{"compound": "Pt3Au2Ga8", "space_group": "Cmmm", "method": "r2SCAN meta-GGA", "interband ε2 at 0.5 eV": 81, "interband ε2 at 0.75 eV": 57, "interband ε2 at 1 eV": 49, "interband ε2 at 1.25 eV": 40, "interband ε2 at 1.5 eV": 28, "interband ε2 at 2 eV": 22}
{"compound": "Sn4SbTe3", "space_group": "I4/mmm", "method": "r²SCAN+rVV10", "interband ε2 at 3 eV": 12, "interband ε2 at 5 eV": 2.4}